DFT results

Task: estimate the PBEsol result for Ruddlesden-Popper Sr2TiO4 with 4 Ca for Sr in 4 formula units (lowest arrangement found, stress-free, space group P-421m, the ideal Ruddlesden-Popper cell's axes a ≤ b) (remark: the same calculation in PBEsol on the r2SCAN+rVV10 structure missed its lab check).
Answer: clamped-ion permittivity ε$_∞$,a 5.13, high-frequency relative permittivity ε$_∞$ in the b direction 5.13 and electronic (ion-clamped) permittivity along c 4.82

Q: What does harmonic transition-state theory on RPBE//rev-vdW-DF2 give for the transformation of surface-bound Cp into surface-bound CHCHCHCHCH on Ni(111)?
A: The log₁₀ of the forward rate constant k$_f$ (s⁻¹) at 200 °C is 2.4, the log₁₀ of the forward rate constant k$_f$ (s⁻¹) at 300 °C is 4.2, the log₁₀ of the forward rate constant k$_f$ (s⁻¹) at 400 °C is 5.4 and the log10 of the reverse rate constant in s⁻¹ at 300 °C is 9.9.

Task: estimate the PBE0-D3(BJ)//ωB97X-D3(BJ) result for the gas-phase dissociative electron attachment e⁻ + AsH(NMe2) → AsH⁻ + NMe2 (remark: not checked against measurements).
Answer: thermochemical onset at 0 K 1.29 eV

Q: What does r2SCAN give for an In atom (with a share of the trapped electrons; neighbours O at 2.19, 2.25 and 2.28 Å; nearest metal In at 2.80 Å; 1.86 Å from the defect) at an O vacancy (charge 0; the missing O was bonded to 2 In and 1 Ga; nearest metals In at 1.9 Å, In at 1.9 Å, Ga at 3.0 Å, In at 3.1 Å and Ga at 3.5 Å) in non-crystalline InGaZnO$_4$ (remark: not checked against measurements; a learned potential made the glass; with the core hole its sign may differ)?
A: The initial-state In 1s core-level binding energy shift relative to the In average in the defect-free film is 0.40 eV and the change in the atom's initial-state In 1s binding energy on introducing the defect is 0.15 eV.

Q: What does PBEsol give for a free-standing 1.05 nm diameter [0001] nanowire of Co [P63/mmc] (33 atoms per repeat) (remark: a lower magnetic state may have been missed)?
A: The highest atom-resolved magnetic moment is 2.04 μ_B, the lowest site magnetic moment (largest moment taken as positive) is 1.56 μ_B and the summed site magnetic moments Σm_i per 33-atom cell is 57.18 μ_B.

Q: What does HSE06 give for an As-vacancy defect near the Al$_2$O$_3$–In$_{0.5}$Ga$_{0.5}$As(001) (cation-terminated) interface (In$_{0.5}$Ga$_{0.5}$As side of interface 2 between the lower cation-terminated In$_{0.5}$Ga$_{0.5}$As(001) surface and Al$_2$O$_3$, depth 1.9 Å, site bonded to 2 Ga and 2 In) (remark: one site in one model; one charge is only metastable; the defect moves or rebonds away from this site; includes a wider rearrangement of the stack; this method missed its lab check)?
A: The -2/-3 CTL referenced to the VBM of amorphous Al$_2$O$_3$ is 2.76 eV and the depth of the (-2/-3) defect level below the conduction band edge of amorphous Al$_2$O$_3$ is 2.68 eV.

Task: estimate the ωB97M-V//r²SCAN+rVV10 result for SF$_6$ adsorbate on hexagonal La$_2$O$_3$(0001) bearing 10.0 OH per nm² from hydroxylation (coverage 0.83 per nm², reacted: split into SF4 (unbound) and 2 × F (on La), 2 S-F bonds opened) (remark: not checked against measurements; one of several forms of this termination; the surface is metastable, as it has a lower form; other products may be lower).
Answer: adsorption energy of the reacted state relative to the gas-phase molecule (negative if exothermic) -1.98 eV

Task: estimate the r²SCAN-D4//ωB97X-D3(BJ) result for the gas-phase dissociation RuCp2 → RuCp + Cp (remark: not checked against measurements).
Answer: BDE at 0 K 5.86 eV

Task: estimate the PBE0-D3(BJ)//ωB97X-D3(BJ) result for the gas-phase dissociative electron attachment e⁻ + i-Si4H10 → SiH(SiH3)2 + SiH3⁻ (remark: not checked against measurements).
Answer: thermochemical onset at 0 K 1.76 eV

Q: What does B2GP-PLYP-D3(BJ)//ωB97X-D3(BJ) give for the gas-phase dissociation SnMe3(OSiH3) → SnMe2(OSiH3) + CH3 (remark: not checked against measurements)?
A: The BDE at 0 K is 2.89 eV.

Q: What does harmonic transition-state theory on r²SCAN+rVV10//rev-vdW-DF2 give for the reaction SiH4* + F* → SiH3* + HF* on Mo(110) precovered with 7.1 F per nm² (1.12 nm² cell) (remark: the same calculation in rev-vdW-DF2 missed its lab check on clean surfaces' barriers; the layer rearranges into a higher form than its reference, and a lower one may exist; an adsorbed state may be short-lived; only an estimate, as no saddle converged)?
A: The log10 of the reverse reaction rate per site in s⁻¹ at unit coverages and 300 °C is 10.1.

Task: estimate the LAK on r²SCAN geometries result for an O atom (bonded to 2 In and 1 Zn at 1.91 to 2.07 Å) in amorphous indium gallium zinc oxide with an atomic ratio of In:Ga:Zn = 1:1:2 (undefected host, quenched structure no. 6) (remark: such values missed their lab check; a learned potential made the glass).
Answer: nuclear quadrupole coupling constant C_Q of ¹⁷O 2.99 MHz

Q: What does harmonic transition-state theory on RPBE//rev-vdW-DF2 give for the elementary step SiH$_2$N(C(CH$_3$)(NCH(CH$_3$)$_2$))(CH(CH$_3$)$_2$)* → SiHN(C(CH$_3$)(NCH(CH$_3$)$_2$))(CH(CH$_3$)$_2$)* + H* over CoSi$_2$(111) with Si termination?
A: The log₁₀ of the forward rate constant k$_f$ (s⁻¹) at 200 °C is 8.5, the log₁₀ of the forward rate constant k$_f$ (s⁻¹) at 300 °C is 9.3, the log₁₀ of the forward rate constant k$_f$ (s⁻¹) at 400 °C is 9.9 and the log10 of the reverse reaction rate per site in s⁻¹ at unit coverages and 300 °C is 7.3.

Task: estimate the rev-vdW-DF2//r²SCAN+rVV10 result for the reaction Zr(NMe2)4 → Zr(NMe2)3* + NMe2* (Zr(NMe2)4 = tetrakis(dimethylamido)zirconium) at a full inhibitor layer of acetic acid (bound by AcOH → C2H3O2* + ½ H2; 7.4 per nm²), less one molecule per cell, on clean W(110) (A = 1.48 nm² per cell) (remark: not checked against measurements; a higher saddle may lie on the way; from a constrained structure, not a true saddle; the inhibitors move aside, over an unknown barrier).
Answer: TS energy relative to separated reactants 2.79 eV, activation barrier from the adsorbed state 3.25 eV and TS energy on the inhibited surface relative to that on the uninhibited surface, each at its best site 5.95 eV

Task: estimate the HSE06 result for a Ge-for-N substitution (GeN) in hexagonal GaN (most stable geometry for each charge state) (remark: not checked against measurements).
Answer: Fermi level above E$_V$ at which the stable charge state changes between +1 and 0, for a hydrostatic volume change of -1.5% 1.387 eV, Fermi level above E$_V$ at which the stable charge state changes between +1 and 0, for a hydrostatic volume change of +1.5% 1.370 eV, thermodynamic transition level ε(+1/0) relative to the valence band maximum under -2% biaxial strain in the (001) plane 1.428 eV, thermodynamic transition level ε(+1/0) relative to the valence band maximum under +2% biaxial strain in the (001) plane 1.074 eV, thermodynamic transition level (+1/0) relative to the valence band maximum, uniaxial stress along [100] giving -1% strain, energetically preferred orientation 1.296 eV and thermodynamic transition level (+1/0) relative to the valence band maximum, uniaxial stress along [100] giving +1% strain, energetically preferred orientation 1.296 eV

Task: estimate the scalar-relativistic r²SCAN result for an isolated pair of neutral Zr and Xe atoms (lowest electronic state found).
Answer: HOMO energy at 2.4 Å -2.90 eV, HOMO energy at 2.6 Å -2.95 eV, HOMO energy at 2.8 Å -3.00 eV, HOMO energy at 3 Å -3.05 eV and HOMO energy at 3.25 Å -3.09 eV